compound; space group; system; theory; remark; result
Sb₂Te₃; -; recoiling Sb atom, tetradymite structure, bonded to 6 Te, 140-atom cell at 0 K, at r2SCAN+rVV10's lattice, kicked along [-0.38 -0.62 1 0.15], 31° from pointing at a bonded neighbour, on a line that passes 1.5 Å from the Te atom 2.6 Å ahead, one trajectory after a recoil of 7.57 eV; r2SCAN molecular dynamics; -; "final count of defect atoms (interstitials + shifted atoms + antisites) 1; number of same-species replacements 0.00; final displacement of the primary knock-on atom 2.6 angstrom"
ZrC; Fm3̄m; Taᵢ migration; RPBE on r2SCAN geometries; not checked against measurements; "barrier to long-range 3D migration 1.60 eV; solution energy at the highest saddle point, relative to bulk Ta 9.86 eV"
TaN(1 0 0) slab; Fm3̄m; 15.4 Å slab, with a stepped cut in a cell of 3.11 × 6.22 Å, on one of the slab's two faces, for the N atom 0.04 Å below the outermost atom; DFT-r2SCAN; "in r2SCAN the structure is unstable, or nearly so, even before it's strained; may depend on the slab's thickness; r2SCAN probably overstates the clean faces' magnetism; the clean faces are a reconstruction, which may need heat to form; the slab has begun to turn into another phase"; "partial charge from Bader analysis -1.77 e; closest N-Ta contact 2.213 angstrom"
gas-phase dissociative ionization e⁻ + ScCl2(NMe2) → ScCl(NMe2)⁺ + Cl + 2 e⁻; -; -; r2SCAN-D4//ωB97X-D3(BJ); not checked against measurements; E_th (thermochemical, 0 K) 11.32 eV
NiSi(010) slab with one S atom substituted at the Ni site 1.6 Å below its Ni/Si-terminated surface; -; axes b < a < c; BEEF-vdW on rescaled rev-vdW-DF2 geometries; "the same calculation in rev-vdW-DF2 missed its lab check on pure metals; metastable, as the impurity lies over 1 eV lower away from the site"; "E_f(S_Ni) referenced to H₂S(g) − H₂(g) and to FM bulk Ni 2.61 eV; seg. energy (ref. like site at depth 5.0 Å, negative favors this site) -0.73 eV"
low quartz (SiO₂); -; (Cuᵢ + Sn(Si)) complex, in its lowest form at each charge; DFT-HSE06; "the supercell may bias an open shell's anisotropy; not checked against measurements"; "lowest of the three principal elastic dipole components, charge +2, Fermi level pinned to the VBM (positive = lattice dilation) -3.1 eV; middle eigenvalue of the elastic dipole tensor, charge state +2, E_F at the valence band maximum (positive for lattice expansion) -0.3 eV; P_1 in the +2 charge state for E_F = E_v (elastic dipole principal values ordered P_1 ≥ P_2 ≥ P_3, positive for dilatation of the crystal) 8.7 eV"
H₂* dissociation to 2 H* on Mo₃Si(110) (Si-terminated, 8.9 Cl/nm² precoverage); -; 1.35 nm² cell; rev-vdW-DF2; "the saddle has no imaginary mode on a rigid slab; the saddle is mainly another motion than the bond's breaking"; "d(H–H) at the saddle point for the bond being cleaved 1.57 angstrom; q_Bader(ads) at the TS -0.66 e; ZPVE correction to the forward barrier height 0.06 eV"
Cu₂O(111) (clean surface); -; "C atom (bonded to 3 H and C; one of 2 alike) of intact adsorbed iPrOH, coverage 0.81 per nm²"; r2SCAN on r2SCAN+rVV10 geometries; "another termination may be more stable; the surface is metastable, as it has a lower form; includes a rearrangement of the slab"; "ground-state Bader charge of C 0.05 e; C Bader charge (core-hole state, incl. hole charge) -1.13 e; number of electrons gained by the adsorbate on core-hole formation from Bader analysis, which overestimates the charge transfer 0.14; peak-to-peak variation of the initial-state carbon 1s shift among like atoms 0.09 eV"
bare Cu(111); -; "C atom (bonded to O and Co; one of 2 alike) of intact adsorbed Co2(CO)8, coverage 1.14 per nm²"; r2SCAN ΔSCF on r2SCAN+rVV10 geometries; "not checked against measurements; at best metastable, as a reacted form is lower"; initial-state part of the C 1s shift (relative to C bonded to O and Co in gaseous Co2(CO)8, a mean over 6 such atoms, after adding the adsorbate-free surface's work function) -0.03 eV
a-InGaO (In:Ga = 1:5); -; O atom (bonded to 1 In and 2 Ga at 1.84 to 2.24 Å), defect-free, quenched sample 3; DFT-r2SCAN; "such values missed their lab check; a learned potential made the glass"; "¹⁷O quadrupolar coupling constant C_Q 5.34 MHz; η_Q 0.29"
a-GaZnO (Ga:Zn = 1:5); -; O atom (bonded to 4 Zn at 1.93 to 2.04 Å), defect-free, quenched sample 7; HSE06 on r2SCAN geometries; "such values missed their lab check; a learned potential made the glass"; ¹⁷O quadrupolar coupling constant C_Q 2.57 MHz
clean (0001) surface of ruthenium; -; "C atom (in C7H9; bonded to H and 2 C, and to Ru of the surface; one of 4 alike) of the adsorbed product of the step Ru(EtCp)2 → Ru(EtCp)* + EtCp*, coverage 0.99 per nm²"; r2SCAN ΔSCF on r2SCAN+rVV10 geometries; "its lab check passed, but had no case like this; the product may have lower forms"; C 1s binding energy (referenced to the Fermi level, calibrated to one measured line) 284.01 eV
gas-phase dissociative electron attachment e⁻ + YEt2(NH2) → YEt(NH2) + C2H5⁻; -; -; PBE0-D3(BJ)//ωB97X-D3(BJ); not checked against measurements; E_th (thermochemical, 0 K) 2.98 eV
GaAs(110) (clean surface); -; "surface Ga atom (bonded to 3 As, and to O of the adsorbate; 0.2 Å below the adsorbate-free surface's top heavy atom) beside the adsorbed product of the step H2O → OH* + H* (H2O dissociates at a bond to H), coverage 0.74 per nm²"; r2SCAN ΔSCF on r2SCAN+rVV10 geometries; "its lab check passed, but had no case like this; its calibration, in a metal, may not carry over; the product may have lower forms"; BE(Ga 2p3/2) relative to E_vac of the surface prior to adsorption (single-line experimental calibration) 1121.60 eV
(111) face of bare silver; -; ordered monolayer of the carboxylic acid C12H22O2 (R-COOH → RCOO* + ½ H2, R = undec-10-enyl), 3.97 molecules per nm², 2 per cell; BEEF-vdW on rev-vdW-DF2 geometries; not checked against measurements; "reaction energy per molecule relative to the uncoated surface and gas-phase molecules (negative = favorable) -0.68 eV; bare-substrate work function 4.67 eV"
SnF₄ (001) surface; -; reaction Sn* + 4 F* + 2 CH3COOH(g) → Sn vacancy + SnF2(CH3COO)2(g) + 2 HF(g) at a top Sn atom (originally bonded to 6 F), 1.65 nm² cell; r2SCAN+rVV10; this method missed its lab check on which materials etch; ΔE_overall per atom removed 3.80 eV
diamond cubic Si; Fd-3m; Pt on Si's site next to S on Si's site, charge +1, spin 1/2, about C1 symmetry, nucleus: Si with 4 Si at 2.35 to 2.37 Å, 3.86 Å from the atom with the most spin, mean of 2 alike; DFT-HSE06; the isotropic part lacks core polarization; "²⁹Si Fermi contact term -36.3 MHz; A_dip(²⁹Si) (A∥ = A_iso + 2A_dip) -4.73 MHz"
wurtzite AlN; -; (Hf(Al) + Hf(Al)) complex, charge +1, spin 1/2, about Cs symmetry, nucleus: Al with 4 N at 1.88 to 1.90 Å, 5.34 Å from the atom with the most spin; r2SCAN on HSE06 geometries; the isotropic part lacks core polarization; "²⁷Al isotropic hyperfine coupling constant 13.4 MHz; axial part b of the aluminum-27 hyperfine interaction (A∥ = A_iso + 2b) 0.82 MHz"
hydroxylated β-Ga2O3(010), with 5.8 terminal OH and 5.8 bridging OH per nm²; -; reaction O-H* + Hf(NMe2)4 → O-Hf(NMe2)3* + HNMe2 (first ligand exchange), 1.37 nm² cell; rev-vdW-DF2//r2SCAN+rVV10; "r2SCAN+rVV10 missed its lab check on barriers; a barrierless path may exist; a lower path may exist; a surface atom is also pulled from its site; other bonds change too; the path ends above the lowest product, and the step's own rise may be far lower"; ΔE‡_overall, largest rise from any state to a subsequent one, desorption step included 0.82 eV
H-terminated Ge(100)-(2×1) (one H per dimer atom); -; band of the bend of GeH bonded to three Ge (10 modes per cell) at the reacting site before the step Ge-H* + Hf(NEtMe)4 → Ge-Hf(NEtMe)3* + HNEtMe, 1.3 nm² cell; r2SCAN+rVV10; not checked against measurements; IR intensity per cell with the field normal to the surface 1.4 km/mol
rock-salt MgO; -; (N(O) + Ga(Mg)) complex, charge -1, spin 1/2, about C4v symmetry, nucleus: Mg with 1 N at 2.08 Å and 5 O at 2.12 to 2.13 Å, 3.98 Å from the atom with the most spin; DFT-HSE06; "this charge is never the stable one; the isotropic part lacks core polarization"; "²⁵Mg isotropic hyperfine coupling constant -8.26 MHz; ²⁵Mg axial hyperfine parameter b (A∥ = a + 2b) -0.33 MHz"
a free-standing (001) film of 6 cation layers cut from monoclinic (P21/c) ZrO2; -; 2×1 cell, bare, doped with 1 Sr for Zr and 1 O vacancy per 54 Å² cell, dopants in the outermost cation layer; one-shot HSE06 on r2SCAN+rVV10 orbitals and geometries; not checked against measurements; dopant solution energy (rocksalt SrO consumed, monoclinic ZrO₂ formed) -0.953 eV per Sr
α-Al2O3; R-3c; V on Al's site, charge +2; HSE06 (partly with r2SCAN force constants) + T-matrix; "not checked against measurements; the defect's scattering is probably a little low; a charged defect's resonance can depend on the cell's size"; lowest frequency of resonant phonon scattering, identified from phase shifts, sharp or broad 6.0 THz
baddeleyite-type HfO₂; -; (Nb(Hf) + Mg(Hf)) complex, charge -1, atom: Nb with 7 O at 1.87 to 2.27 Å, part of the defect; r2SCAN ΔSCF; such values missed their lab check, which had only other elements; "Nb 3d binding energy minus that of niobium substituting for hafnium in charge state +1 -0.60 eV; initial-state term of ΔE_B(Nb 3d) (reference: Nb on the Hf site, defect charge +1) -0.65 eV; core-hole screening contribution to the Nb 3d binding-energy shift with respect to substitutional Nb_Hf with charge +1 0.05 eV"
a single Ti adatom on graphene under 3% of biaxial tension; -; -; transition-state theory on r2SCAN+rVV10; this method missed its lab check on barriers; "surface-diffusion hop rate per path, lowest-barrier direction, 25 °C 910000 s⁻¹; surface-diffusion hop rate per path, lowest-barrier direction, 100 °C 3e+07 s⁻¹; surface-diffusion hop rate per path, lowest-barrier direction, 250 °C 1.6e+09 s⁻¹; surface-diffusion hop rate per path, lowest-barrier direction, 400 °C 1.5e+10 s⁻¹"
amorphous In-Ga-Zn oxide (In:Ga:Zn = 1:1:2); -; "O atom (bonded to 3 In and 1 Zn; 3.58 Å from the defect) at interstitial H (charge -1; as a hydroxyl; nearest metals Zn at 2.5 Å, Zn at 2.6 Å, Ga at 2.7 Å, In at 2.9 Å and Zn at 3.0 Å)"; HSE06 on r2SCAN geometries; "such values missed their lab check; a learned potential made the glass; metals trap two of the electrons, and in HSE06 such forms are almost never as stable as charge +1; includes a lasting rearrangement of the glass"; ¹⁷O quadrupolar coupling constant C_Q -3.08 MHz
bilayer of WSiGeN4 (N-Si-N-W-N-Ge-N from the bottom) on WSiGeN4 (N-Ge-N-W-N-Si-N from the bottom) in AbBcBbA BaAcAaB stacking; -; sites lettered from the bottom, anions in capitals; optB86b-vdW; not checked against measurements; "spacing of the atomic planes bounding the van der Waals gap 2.849 angstrom; frequency of the shearing vibration between rigid layers 21.3 cm^-1; rigid-layer compressional mode frequency 27.4 cm^-1"
SiC; P6₃mc; Si on C's site at the C core of the Frank partial of vacancy type, 4H polytype, Burgers vector 1/4[0001], line along ⟨11-20⟩, fault plane (0001), lowest core structure found, one defect per 12.3 Å of line; DFT-r2SCAN; -; "distance between Si and its closest neighboring atom at the core, charge 0 1.86 angstrom; q_Löwdin(Si) at the dislocation core, defect charge q = 0 0.55 e; distance from the dislocation core center to the most stable site, q = 0 0.3 angstrom; ΔV/V (Voronoi) of its most favorable site in the clean core (q = 0) -14.0 %"
a-InGaO (In:Ga = 1:2); -; Ga atom (bonded to 4 O at 1.84 to 1.87 Å), defect-free, quenched sample 7; HSE06 on r2SCAN geometries; "such values missed their lab check; a learned potential made the glass"; quadrupole interaction constant C_Q of the ⁷¹Ga nucleus 12.9 MHz
Al₂SiO₅/GaN(0001) interface with a nearby oxygen vacancy; -; 2.4 Å into the amorphous Al2SiO5 from interface 1, the Ga face, (0001), of GaN against Al2SiO5, total charge 0, reaction: Si-Si + H2 → Si-H + H-Si; RPBE + transition-state theory with a kT/h prefactor; "one path at one site in one model; the reactants have a lower arrangement; not checked against measurements"; "base-10 logarithm of the zero-point-corrected forward rate in s⁻¹ at 125 °C 7.4; base-10 logarithm of the zero-point-corrected forward rate in s⁻¹ at 400 °C 9.9"
hydroxylated monoclinic ZrO₂(1̄11), with 4.5 bridging OH per nm²; -; reaction O-H* + HfCp(NMe2)3 → O-Hf(C5H5)(NMe2)2* + HNMe2 (first ligand exchange), 1.33 nm² cell; r2SCAN+rVV10; not checked against measurements; "net energy change from isolated reactants to isolated products -2.11 eV; E(separated products) − E(separated reactants) at the best site found -2.17 eV; reaction energy from isolated reactants to adsorbed products (before desorption) -2.45 eV; ΔE for desorption of the volatile product 0.33 eV"
gas-phase protolysis Ru(MeCp)2 + HCOOH → Ru(HCOO)(MeCp) + MeCpH; -; MeCpH: 1-methylcyclopentadiene; ωB97X-D3(BJ); -; "entropy of activation at 298 K and 1 bar (singlet pathway, from separated reactants) -151.4 J/(mol K); zero-point energy of the singlet transition state relative to the separated reactants -3.8 kJ mol⁻¹"